DFT results

| formula | case | theory | remark | minimum segregation energy over all sites, relative to the most stable bulk Cu site (negative if bound) [eV] |
|---|---|---|---|---|
| Si at the Σ11 (332)[1-10] symmetric tilt grain boundary in fcc Cu | with 0.83 solute atoms per square nanometre | RPBE | the same calculation in r2SCAN missed its lab check | -0.21 |